| compound | space group | theory | mean Bader charge on ruthenium [e] | mean Bader charge on aluminum [e] |
|---|---|---|---|---|
| RuAl intermetallic | Pm-3m | r²SCAN | -2.05 | 2.05 |